First-principles data

Ru4SbAs3 in Pm
functional: r²SCAN
atomic volume: 16.1 Å^3/atom

half-Heusler ZrIrAs in No. 216
functional: r²SCAN
atomic volume: 19.1 Å^3/atom

Ag2CuPSe4 in No. 1, spin-paired calculation
functional: HSE06+D3
atomic volume: 21.6 Å^3/atom

Ta2MoO6 in No. 162
functional: r²SCAN+U
atomic volume: 11.9 Å^3/atom

CaSn4Te5 in No. 12
functional: r²SCAN
atomic volume: 32.6 Å^3/atom

Be7PbGe8P16 in No. 81
functional: r²SCANh
atomic volume: 18.2 Å^3/atom

Th2Cr2C3 in C2/m
functional: GGA-PBEsol
atomic volume: 14.1 Å^3/atom

Nb2Fe3Co9P7 in No. 174
functional: r²SCAN
atomic volume: 11.2 Å^3/atom

YScSiS in Cmcm
functional: GGA-PBEsol
atomic volume: 19.0 Å^3/atom

NiHf7O16 in No. 1, spin-paired calculation
functional: r²SCAN
atomic volume: 11.3 Å^3/atom

Ir7As5Te2Se9 in No. 1
functional: r²SCAN+rVV10
atomic volume: 19.0 Å^3/atom

WMn4Pb4 in No. 12
functional: r²SCAN
atomic volume: 22.3 Å^3/atom

TlScTe2 in R-3m
functional: r²SCAN+rVV10
atomic volume: 31.1 Å^3/atom

MgSe in No. 65
functional: r²SCAN
atomic volume: 21.9 Å^3/atom

Ca3AgAlAs2Se2 in No. 9
functional: HSE
atomic volume: 25.3 Å^3/atom

NiIrGe2 in No. 31
functional: r²SCAN
atomic volume: 14.6 Å^3/atom

PtCu3 in No. 214
functional: r²SCAN
atomic volume: 12.6 Å^3/atom

CsSc2ThTe2 in No. 123
functional: r²SCAN
atomic volume: 30.6 Å^3/atom

KLi2AgP2O7 in No. 20
functional: r²SCAN+rVV10
atomic volume: 12.5 Å^3/atom

Lu4ZrN4 in No. 12
functional: r²SCAN
atomic volume: 14.5 Å^3/atom

Ba2TiO3(TeO3) in No. 146
functional: r²SCAN
atomic volume: 15.2 Å^3/atom

Fr2PbO2 in No. 2
functional: r²SCAN
atomic volume: 30.7 Å^3/atom

Li2Al2SiAs4 in No. 62
functional: r²SCAN
atomic volume: 20.7 Å^3/atom

SbSiAs4Te3 in No. 147
functional: r²SCAN
atomic volume: 32.7 Å^3/atom